- clean Ti(0001), ordered monolayer of the phosphonic acid C4H11O3P (R-PO(OH)2 → RPO3H* + ½ H2, R = butyl): r2SCAN+rVV10 on rev-vdW-DF2 geometries (remark: not checked against measurements; r2SCAN+rVV10's magnetism here may be an artefact; a small difference, which magnifies errors; at one density or more, without spin, though the layer may be magnetic) reaction energy per added molecule (on going from 3.85 to 4.49 per nm², negative if favourable) -4.7 eV
- the third transition state in the aqueous cleavage of the Si-H bond of Si(SiH3)F2-H (a cluster model of silicon) by acid hydrolysis with H3O⁺, 3 further explicit waters, etchant at 1 mol/L, associative path; at this point: Si-H breaks and H transfer: ωB97M-V/SMD//B3LYP-D4 Si-H Wiberg bond order (bond to the leaving group) 0.38, intrinsic atomic orbital charge on the central Si 1.50 e, intrinsic atomic orbital charge on the leaving H -0.28 e
- polar orthorhombic (Pca21) Hf0.25Zr0.75O2 with La on 6.25% of the cation sites and compensating vacancies on 1.56% of the O sites, stress-free, one quasi-random Zr23Hf7La2O63 cell, single domain, axis 1 the long one and 3 along the polarization as counted from fluorite: DFT (LDA) (remark: not checked against measurements) elastic constant C11 373 GPa, elastic constant C22 363 GPa, elastic constant C33 356 GPa, elastic constant C23 127 GPa, elastic constant C13 125 GPa, elastic constant C12 153 GPa
- HfSiO$_{4}$ (I4$_{1}$/amd, no. 141), (F$_{\mathrm{O}}$ + Si$_{\mathrm{Hf}}$) complex, charge 0, spin 1/2, about C1 symmetry, nucleus: F with 1 Si at 1.62 Å and 1 Hf at 2.43 Å, part of the defect, 2.78 Å from the atom with the most spin: DD-PBE0 on HSE06 geometries isotropic ¹⁹F hyperfine coupling a 243 MHz, axial ¹⁹F hyperfine coupling b (A∥ = a + 2b) 20.4 MHz, net spin on the atom (in its Voronoi cell) 0.040 electrons
- vitreous TiO$_{2}$, reaction Ti-O + HCl → Ti-Cl + H-O of one molecule with one Ti-O bond, product structure, from one representative bond of length 1.92 Å between the attacked Ti (bound to 6 O) and the departing O (bound to 3 Ti, at 102° and 160° to the bond): r2SCAN+rVV10 (remark: a learned potential made the glass; other bonds change too; the molecule splits at another bond first; the attacked bond doesn't fully break) Bader charge of the attacked Ti 2.30 e, Bader charge of the leaving O -1.27 e, Bader charge of the molecule's Cl -0.65 e, Bader charge of the transferred H 0.63 e
- SiHMe3 adsorbed on θ-TaN(0001), with a full layer of NH in the places of the next N, coverage 1.12 per nm², intact: r2SCAN+rVV10 (remark: not checked against measurements; an idealized termination) adsorption energy (negative if bound) -0.45 eV
- cubic BN (F-43m) containing 1.3×10²¹ cm⁻³ substitutional C on B sites (1.56% site fraction), neutral dopants in a periodic supercell, lattice constants fixed at the undoped r2SCAN values, 3m site symmetry, without SOC: HSE06 on r2SCAN geometries (remark: not checked against measurements) shift on doping of the lowest level into which the conduction band edge splits (minority spin) -0.305 eV, spectral weight of the lowest level into which the conduction band edge splits (minority spin) 27 %, shift on doping of the second-lowest level into which the conduction band edge splits (minority spin) 0.022 eV, spectral weight of the second-lowest level into which the conduction band edge splits (minority spin) 66 %
- single Cr atom on freestanding 1T-ZrS$_{2}$ monolayer with one S vacancy in the top S layer, at the highest point of the minimum-energy path through the sheet: r2SCAN+rVV10 (remark: the spin state depends on the k-mesh) Hirshfeld moment of Cr 3.64 μB, net spin moment 2 μB
- near-interface F-decorated C_Si defect in the polar-face SiO$_{2}$/4H-SiC stack, depth 3.2 Å in the 4H-SiC, SiO$_{2}$ on Si-face (0001), interface 1: DFT (r2SCAN) (remark: one site in one model; its depth differs with its charge; not checked against measurements) passivation reaction energy (negative if exothermic) exchanging atoms with F2 molecules (Fermi level at mid-gap of 4H-SiC) -0.13 eV, passivation reaction energy (negative if exothermic) from HF, releasing 1/2 H2 (Fermi level at mid-gap of 4H-SiC) 2.69 eV
- NbCl$_{5}$ adsorbed on the Si-terminated NbSi$_{2}$(10$\bar{1}$2) surface pre-covered by 7.8 Cl nm⁻², in-plane cell area 1.53 nm²: rev-vdW-DF2 (remark: the surface itself rearranges; the layer has a lower arrangement that the search missed) longest Nb-Cl bond length within the adsorbate 2.33 Å
- corundum (Al$_{2}$O$_{3}$), (C$_{\mathrm{Al}}$ + Ca$_{\mathrm{Al}}$) complex, charge -3, spin 1/2, about C1 symmetry, nucleus: Al with 3 O at 1.77 to 1.86 Å and 1 C at 2.04 Å, 2.04 Å from the atom with the most spin: PBEsol on HSE06 geometries net spin on the atom (in its Voronoi cell) 0.015 electrons
- amorphous Ga2O3, O atom (bonded to 3 Ga; 3.98 Å from the defect) at an O vacancy holding two H (charge 0; as two H on metals; the missing O was bonded to 3 Ga; nearest metals Ga at 1.8 Å, Ga at 1.9 Å, Ga at 2.0 Å, Ga at 2.8 Å and Ga at 3.2 Å): LAK on r2SCAN geometries (remark: such values missed their lab check; a learned potential made the glass) quadrupole coupling C_Q of ¹⁷O 4.05 MHz
- Si3N4 on the polar faces of Al0.25Ga0.75N, N atom (bonded to 1 Al at 1.89 Å and 3 Ga at 1.93 to 1.98 Å; 3.9 Å from the defect's centre; 1.4 Å into the Al0.25Ga0.75N from the interface at the metal face (0001) of Al0.25Ga0.75N) at interstitial H (charge -1; 2.6 Å into the Al0.25Ga0.75N from the interface at the metal face (0001) of Al0.25Ga0.75N) in a stack: r2SCAN ΔSCF on HSE06 geometries (remark: atoms' shifts narrowly missed their lab check; one small model of the interface) core-level N 1s binding-energy shift (relative to the same atom without the defect) -0.33 eV
- β-Si$_{3}$N$_{4}$(0001) with no adsorbed species, band of the antisymmetric N-C stretch of CH3 bonded to N (mixed with the rock of CH3 bonded to N; one mode per cell) at the reacting site after the step SiMe3(NMe2) → SiMe3* + NMe2*, in-plane cell area of 1.5 nm²: r2SCAN+rVV10 (remark: the product may have lower forms) mean length of the stretching bonds 1.453 Å, Cartesian force constant between the bond's two atoms (along the bond) 20.3 eV/Å², share of the named motion in the band 62 %
- La/Ta co-doped tetragonal ZrO$_{2}$ (P42/nmc) with 6.25% La and 6.25% Ta on the cation sites, Zr$_{28}$La$_{2}$Ta$_{2}$O$_{64}$ SQS supercell, one configuration, matched to the polar phase's (001) plane at 0% biaxial strain, own lowest-energy orientation: r2SCAN+rVV10 (remark: this method missed its lab check) energy relative to the polar Pca21 film 11.4 meV per formula unit
- 4H-SiC (P6$_{3}$mc, no. 186), (Mg$_{\mathrm{Si}}$ + F$_{\mathrm{i}}$) complex, 4H polytype, charge +1, C1 but nearly Cs symmetry, local vibrational mode: the 3rd highest of 5, mostly of atoms other than the defect's F and Mg, in a phonon gap: DFT (r2SCAN) (remark: the ground state's spin is unsure) share of the mode's kinetic energy (on a C 2.23 Å from the defect's Mg) 0.41, share of the mode's kinetic energy (on a C 2.02 Å from the defect's Mg) 0.29, share of the mode's kinetic energy (on a Si 2.54 Å from the defect's Mg) 0.06, share of the mode's kinetic energy (on the defect's Mg) 0.04, share of the mode's kinetic energy (on a Si 2.57 Å from the defect's Mg) 0.02, share of the mode's kinetic energy (on a Si 2.58 Å from the defect's Mg) 0.02
- non-crystalline Ga-Zn oxide of metal composition Ga:Zn = 1:1, nearest metal to an H on metal at an O vacancy holding one H (charge -1; with two electrons trapped on metals): HSE06 on r2SCAN geometries (remark: such values missed their lab check; a learned potential made the glass; some sites may ionize in a larger cell; some sites aren't minima in HSE06; some sites include a lasting rearrangement of the glass) size of the quadrupole coupling C_Q of ⁶⁷Zn (mean over 11 sites where that is Zn) 27.3 MHz, size of the quadrupole coupling C_Q of ⁶⁷Zn (lowest of 11 sites where that is Zn) 16.9 MHz, size of the quadrupole coupling C_Q of ⁶⁷Zn (highest of 11 sites where that is Zn) 41.5 MHz, scatter (1σ) of the size of the quadrupole coupling C_Q of ⁶⁷Zn (over 11 sites where that is Zn) 7.0 MHz
- rearranged form of amorphous SiO2 with OH, one impact of a neutral 25 eV Ar atom, incident along the normal, on a line that passes 1.06 Å from O 2.2 Å below the top and 1.50 Å from Si 2.4 Å below the top, slab at 0 K, at the moment of the greatest force on the projectile: r2SCAN molecular dynamics (remark: one trajectory, not a mean; a learned potential made the glass) force on the projectile 18.9 eV/Å, distance from the projectile to the nearest O atom 1.80 Å, depth of the projectile (below the host's highest atom, negative above it) 1.08 Å
- cubic SrTiO3 (Pm-3m) with Sn on 3.7% of the Ti sites (6.2×10²⁰ cm⁻³), periodic array of neutral dopants, at the undoped r2SCAN lattice, no spin-orbit coupling: DFT (r2SCAN) (remark: not checked against measurements) calculated band gap of the undoped host 2.279 eV
- an extra La atom in borosilicate glass with four B to 15 Si, charge 0, mean over cells' lowest sites: HSE06 on r2SCAN geometries (remark: not checked against measurements; the glass is a bond-switching model) solution energy (against a free La atom) -3.36 eV
- clean (100) surface of HfN, surface area of 0.81 nm² per cell: rev-vdW-DF2//r2SCAN+rVV10 work function 2.84 eV
- p(2×2)-O/Ir(111) (0.25 ML, fcc hollow), Cl atom (bonded to Ge, and to Ir of the surface) of intact adsorbed GeCl4, at a coverage of 0.98/nm²: RPBE ΔSCF on r2SCAN+rVV10 geometries (remark: not checked against measurements; at best metastable, as a reacted form is lower) core-level Cl 2p3/2 binding-energy shift (relative to Cl bonded to Ge in gaseous GeCl4, after adding the adsorbate-free surface's work function) -2.63 eV
- hexagonal La2O3 (P-3m1), Zr on La's site next to a vacancy of O, charge -2, spin 3/2, on the O site with 4 La at a mean 2.39 Å, about C3v symmetry, nucleus: O with 4 La at 2.34 to 2.49 Å, 5.9 Å from the atom with the most spin: r2SCAN on HSE06 geometries (remark: in a test radical the isotropic part was over 25% off the all-electron value) isotropic ¹⁷O hyperfine coupling a -2.11 MHz, axial ¹⁷O hyperfine coupling b (A∥ = a + 2b) -0.20 MHz
- the reaction SiH2Cl* → SiH2* + Cl* on Sc/Si-terminated ScSi(010) (axes c < a < b): r2SCAN+rVV10//rev-vdW-DF2 (remark: not checked against measurements) reaction energy (each species adsorbed separately) -1.26 eV
- non-crystalline Ga-Zn oxide of metal composition Ga:Zn = 1:2, Zn atom (bonded to 4 O; 3.42 Å from the defect) at interstitial H (charge -1; as H on metal; nearest metals Ga at 1.6 Å, Ga at 2.4 Å, Zn at 3.0 Å, Zn at 3.2 Å and Zn at 3.3 Å): DFT (r2SCAN) (remark: not checked against measurements; a learned potential made the glass; usually not the lowest form at this charge; includes a lasting rearrangement of the glass; without the cell's charged background, about 0.2 eV higher per unit of positive charge; with the core hole its sign may differ) initial-state Zn 1s binding-energy shift (relative to its element's mean in the defect-free film) -0.24 eV, initial-state Zn 1s binding-energy shift (relative to the same atom without the defect) 0.07 eV
- bare Cu(111), surface Cu atom (bonded to 9 Cu, and to C of the adsorbate; 0.2 Å above the adsorbate-free surface's top heavy atom; one of 2 alike) beside intact adsorbed RuCpEt(CO)2, coverage 1.14 per nm²: r2SCAN ΔSCF on r2SCAN+rVV10 geometries (remark: its lab check passed, but had no case like this) core-level Cu 2p3/2 binding energy (from the Fermi level, calibrated to one measured line) 933.25 eV, core-level Cu 2p3/2 binding-energy shift (relative to the substrate's own line) 0.45 eV, initial-state part of the Cu 2p3/2 shift (relative to the substrate's own line) 0.62 eV, final-state (screening) part of the Cu 2p3/2 shift (relative to the substrate's own line) -0.17 eV
- (001) surface of monoclinic HfO$_{2}$, hydroxylated with 7.6 bridging OH per nm², reaction O-H* + O-TiCl3* → (O)2TiCl2* + HCl (later ligand exchange; following O-H* + TiCl4 → O-TiCl3* + HCl; the grafted Ti is bonded to two O and one OH of the surface), in-plane supercell area of 1.06 nm²: HSE06-D3(BJ)//r2SCAN+rVV10 (remark: not checked against measurements) reaction energy (to the separated products) 2.15 eV, reaction energy (to the separated products, at the best site found) 0.87 eV
- dissociation of adsorbed N$_{2}$O into adsorbed N$_{2}$ and O on CH$_{2}$CHCH$_{2}$-precovered Ru(0001) (2.9 CH$_{2}$CHCH$_{2}$ per nm²), in-plane cell area 1.02 nm²: RPBE//rev-vdW-DF2 activation barrier from the adsorbed reactant 0.16 eV, reverse activation barrier from the separately adsorbed products 3.07 eV, energy of the transition state relative to the gas-phase reactant -0.09 eV
- V_O near the a-SiO$_{2}$/a-InGaZnO$_{4}$ interface, within non-crystalline SiO$_{2}$, 1.5 Å from interface no. 2: TASK (remark: one site in one model; a metastable level in HSE06; includes a wider rearrangement of the stack; the carrier is trapped on other atoms nearby; the same calculation in HSE06 missed its lab check) transition level above valence band of amorphous InGaZnO4 (+1/0) 1.93 eV
- non-crystalline Ga-Zn oxide of metal composition Ga:Zn = 1:5, Zn atom (bonded to 3 O; 3.47 Å from the defect) at interstitial H (charge -1; as H on metal; nearest metals Zn at 1.7 Å, Zn at 1.8 Å, Zn at 2.8 Å, Zn at 3.3 Å and Zn at 3.4 Å): DFT (r2SCAN) (remark: not checked against measurements; a learned potential made the glass; usually not the lowest form at this charge; without the cell's charged background, about 0.2 eV higher per unit of positive charge; with the core hole its sign may differ) initial-state Zn 1s binding-energy shift (relative to its element's mean in the defect-free film) 0.15 eV, initial-state Zn 1s binding-energy shift (relative to the same atom without the defect) 0.02 eV
- excess B atom in non-crystalline W$_{2}$C, starting positions at the largest voids, after relaxation, mean over sites: RPBE on r2SCAN geometries (remark: not checked against measurements; a learned potential made the glass; the glass settled further at some sites) solution energy (against bulk B) -0.19 eV
- InGaZnO$_{4}$ (P2/m, no. 10), (Si$_{\mathrm{Ga}}$ + V$_{\mathrm{In}}$) complex, cation-ordered structure, In site coordinated by 6 O, average distance 2.19 Å, total magnetic moment 2 μB for q = +2 and 1 μB for q = +1: DD-r2SCAN (remark: the same atoms are lower as another defect) transition level above valence band (+2/+1) 1.20 eV, transition level below conduction band (+2/+1) 2.89 eV